DFT results

| Compound | Symmetry | Theory | Lowest plasmon resonance energy (max-conductivity or avg. polarization) [eV] |
|---|---|---|---|
| ScAlSi | Cmcm | r2SCAN, for the best-conducting or the mean polarisation | 16.23 |